compound; symmetry; case; functional; E_vac − EF [eV]
ZrTe; P-6m2; (0001) surface, ending in half a plane of Te over Zr; DFT-r2SCAN; 4.62
Ti6Sn2N; P-3m1; (10-10) face, outermost layer TiSn, subsurface 2 Ti; DFT-r2SCAN; 4.23
Cu2CoSnSe4; I-42m; (112) surface, ending in 2.5 Se (out of 3 Se) over Se; DFT-r2SCAN; 5.78
Heusler ScNi2Sn; Fm-3m; (111) face, outermost layer half a plane of Sc, subsurface Ni; DFT-r2SCAN; 2.93
CrFe3Al2; Cmmm; (001) face, outermost layer 3 Fe, subsurface Cr2Al; DFT-r2SCAN; 3.92
Nb6RhPd; Pm-3; (110) surface, ending in half a plane of Nb over 2 Nb and 2 Nb; DFT-r2SCAN; 3.75
Y2NiRu; P4/mmm; (001) face, outermost layer Y, subsurface Ru; DFT-r2SCAN; 3.13
BaCe2FeS5; I4/mcm; (101) face, outermost layer half a plane of S, subsurface S, Ce and S; DFT-r2SCAN; 4.60